First-principles data

CaZn2Sb2 [P-3m1], neutral Zn vacancy (V_Zn), 30 atoms/cell by GGA-PBEsol -> electronic density of states near the Fermi level (within about 0.4 eV) 0.200 states/eV per atom